PBEsol run on 3-atom Ir cluster on H-passivated Si(111) with one H per surface Si atom, energetically lowest form found, including reactive binding to the surface (remark: the same calculation in r2SCAN+rVV10 missed its lab check; it reacts with the surface, and a lower structure may well be missing) finished: energy gain per atom on clustering of isolated adatoms (positive if clustering is favourable) = 1.30 eV, formation energy per atom relative to the bulk metal = 0.70 eV, binding energy per atom relative to free atoms (positive = bound) = 7.67 eV